With r2SCAN meta-GGA, we obtain for diffusion of the Si self-interstitial along the coincidence interface of tetragonal MoSi2(110) with Ti-terminated TiN(111) (surface cell ratio 4:9, misorientation 0.1°, ε1 = 0.9% and ε2 = 0.6% in TiN) (remark: this method missed its lab check; an idealized interface) a segregation energy relative to the same defect in bulk MoSi2 (negative = favourable) of -1.71 eV.
With RPBE, we obtain for diffusion of the pair of substitutional Sb and a vacancy on Si sites along the coincidence interface of tetragonal MoSi2(110) with Si-terminated 3C-SiC(111) (matched at 4:9 surface cells, rotated by 0.1°, SiC strained by -2% and -2.3%) (remark: the same calculation in r2SCAN missed its lab check; an idealized interface) a segregation energy relative to the same defect in bulk MoSi2 (negative = favourable) of -1.08 eV.